Calculated properties

Y2CoZn4Pb4 (Pmm2, #25) (-1% biaxial strain parallel to (010)) was studied in PET-OMat-S (machine-learned potential), where its volume equals 22.1 Å³/atom.